- pyrite-type MgTe2 (Pa-3): GGA-PBE CBM effective mass 0.49 m₀
- tetragonal TiNbRu2 (P4/mmm, no. 123): MACE-MPA-0 (machine-learned potential) elastic stiffness coefficient c44 57.52 GPa